Simulation summary

When a (100)-oriented film of NiAl$_{2}$ (~8 Å thick ({100} of the parent tetragonal lattice), outermost Al replaced by Si) is calculated with OFR2 (remark: doubtful), the electronic DOS in a window of about ±0.2 eV centered on the Fermi energy is 0.347 states/eV per atom. We ran HSE06 on La6RhCo (R-3) and found that its electronic DOS in a window of about ±0.2 eV centered on the Fermi energy is 0.822 states/eV per atom. When the (100) surface plane of PtCu$_{3}$ (I4/mmm) (thickness t = 5.6 Å) is calculated with HSE06, the electronic DOS in a window of about ±0.2 eV centered on the Fermi energy is 0.249 states/eV per atom. When the (110) surface plane of MgNiN (P4/mmm) (thickness t = 13.2 Å) is calculated with PBEsol, the electronic DOS in a window of about ±0.2 eV centered on the Fermi energy is 0.591 states/eV per atom and the near-E$_{F}$ spin polarization is -2.40 %. We ran BEEF-vdW on AgCuIn2Bi2 (F222) and found that its electronic DOS in a window of about ±0.2 eV centered on the Fermi energy is 0.392 states/eV per atom. We ran SOGGA on the (010) surface plane of Hf$_{2}$ZrIn$_{3}$ (Cmmm) (thickness t = 6.6 Å) and found that its electronic DOS in a window of about ±0.2 eV centered on the Fermi energy is 1.084 states/eV per atom. We ran MS1 on the (110) surface plane of La$_{2}$H$_{5}$ (I4$_{1}$/amd) (thickness t = 9.7 Å) and found that its electronic DOS in a window of about ±0.2 eV centered on the Fermi energy is 0.206 states/eV per atom. When the (010) surface plane of PtSeTe (P2$_{1}$/m) (thickness t = 9.8 Å) is calculated with r²SCAN (remark: doubtful), the electronic DOS in a window of about ±0.2 eV centered on the Fermi energy is 0.347 states/eV per atom. When the (11-20) surface plane of V$_{2}$CGe (R3m) (thickness t = 5.9 Å) is calculated with HSE12s, the electronic DOS in a window of about ±0.2 eV centered on the Fermi energy is 0.397 states/eV per atom. When the (001) surface plane of CrCo$_{2}$ (Cmcm) (thickness t = 9.8 Å) is calculated with r²SCAN (remark: doubtful), the electronic DOS in a window of about ±0.2 eV centered on the Fermi energy is 0.979 states/eV per atom, the near-E$_{F}$ spin polarization is -28.40 % and the maximum local spin moment is 2.986 μ_B. We ran PBEsol on Ni$_{2}$CuAl$_{5}$ (R3m) and found that its electronic DOS in a window of about ±0.2 eV centered on the Fermi energy is 0.418 states/eV per atom, its G$_{VRH}$ is 53.84 GPa, its isotropic Young's modulus in the Voigt–Reuss–Hill (VRH) scheme is 139.9 GPa, its C11 is 165.8 GPa, its C12 is 83.41 GPa and its C13 is 80.39 GPa. When the (110) surface plane of Mg$_{3}$AgCu$_{2}$ (P4/mmm) (thickness t = 8.8 Å) is calculated with LDA (remark: doubtful), the electronic DOS in a window of about ±0.2 eV centered on the Fermi energy is 0.376 states/eV per atom.